{"formula": "K2MoBr6", "sg": "R-3", "xc": "r²SCAN", "density of states within about 0.2 eV of the Fermi energy [states/eV per atom]": 0.561, "spin polarization P close to the Fermi level [%]": 100, "largest single-site spin moment (m_max) [Bohr magnetons]": 1.703}
{"formula": "FrFeF6", "sg": "R-3", "xc": "GGA-PBEsol", "lowest zone-center optical phonon frequency (negative if imaginary) [cm^-1]": 35.49}
{"formula": "orthorhombic ordered Sc₀.₆₂₅In₀.₃₇₅N", "sg": "Pmmm", "xc": "GGA-PBEsol", "V/N [Å³/atom]": 11.7}
{"formula": "tetragonal Cu₂InBSe₄", "sg": "I-4", "xc": "WC", "E_form [eV atom⁻¹]": -0.25}
{"formula": "tetragonal Na₂CdZrO₄", "sg": "I-4", "xc": "GGA-PBEsol", "K0 [GPa]": 60}
{"formula": "HfPtCu4", "sg": "F-43m", "xc": "HSE", "remark": "doubtful: it includes the strain energy of another functional's geometry", "E_form [eV atom⁻¹]": -0.41}
{"formula": "triclinic Mg₂Cd₄SeS₃Te₂", "sg": "P1", "xc": "GGA-PBEsol", "electron effective mass m* [m0]": 0.13}
{"formula": "KCaI2Br", "sg": "P1", "xc": "r²SCAN", "remark": "without LO-TO splitting", "highest optical phonon frequency at Γ [cm^-1]": 200}